Simulation summary

At the DFT-r2SCAN level, monoclinic BiI2S2Sb (Pm) shows a ΔHf of -0.4 eV/atom.
At the DFT-r2SCAN level, LaTi2O5F (Pnma) shows a ΔHf of -3.6 eV/atom.
At the r2SCAN+rVV10 level, tetragonal BiLiSrTe (I4/mmm) shows a ΔHf of -1.2 eV/atom.
According to r2SCAN+rVV10, trigonal Mg3SnTe (P3m1) has a ΔHf of -0.4 eV/atom.
At the DFT-r2SCAN level, tetragonal BaCu2Sb4 (I4/mmm) shows a ΔHf of -0.2 eV/atom.
Experimentally, KAlSiO4 (P63) has a formation enthalpy of -2131.4 kJ/mol (kalsilite, 298.15 K). According to DFT-HSE06, kalsilite (KAlSiO4) (P63) has a ΔHf of -2.9 eV/atom.
At the DFT (LDA) level, orthorhombic BeHfMoSi (Amm2) shows a ΔHf of -0.5 eV/atom.
According to DFT-r2SCAN, trigonal Nb2O14Rb3V3 (P31m) has a ΔHf of -2.6 eV/atom.
At the r2SCAN+rVV10 level, tetragonal CaCeF8Li2 (I-4) shows a ΔHf of -3.8 eV/atom.
According to r2SCAN+rVV10, trigonal C2SiTa (P3m1) has a ΔHf of -0.3 eV/atom.
At the r2SCAN+rVV10 level, monoclinic Au2O4ScY (P2/m) shows a ΔHf of -2.4 eV/atom.
According to DFT-r2SCAN, Sr2W2O3N3 (R-3m) has a ΔHf of -1.9 eV/atom.
At the DFT-r2SCAN level, rhombohedral Ba4Mg3Sn20 (R3m) shows a ΔHf of -0.3 eV/atom.
According to DFT-r2SCAN, hexagonal BScSi (P-6m2) has a ΔHf of -0.7 eV/atom.
According to DFT-r2SCAN, hexagonal Cl13Li4Mg3Na3 (P6_3) has a ΔHf of -2.1 eV/atom.
At the r2SCAN+rVV10 level, monoclinic Ba6Br4O12Te4 (C2/m) shows a ΔHf of -2.3 eV/atom.
At the r2SCAN+U level, rhombohedral trisodium hexafluoroferrate (R3) shows a ΔHf of -2.9 eV/atom.
According to DFT-r2SCAN, K2Ta2WO9 (Cm) has a ΔHf of -2.7 eV/atom.
According to rev-vdW-DF2, monoclinic Hg3O (C2/c) has a ΔHf of -0.1 eV/atom.
At the DFT-r2SCAN level, orthorhombic InNaO6Se2 (Pnma) shows a ΔHf of -1.3 eV/atom.
According to DFT-r2SCAN, LaZn2Al2 (I4/mmm) has a ΔHf of -0.5 eV/atom.
At the DFT-r2SCAN level, tetragonal Pt3Y5 (P4/ncc) shows a ΔHf of -1.1 eV/atom.
At the r2SCAN+rVV10 level, monoclinic AcCu3O6Sr2 (C2/m) shows a ΔHf of -2.1 eV/atom.
At the r2SCAN+rVV10 level, Ba2PbO3 (Immm) shows a ΔHf of -2.3 eV/atom.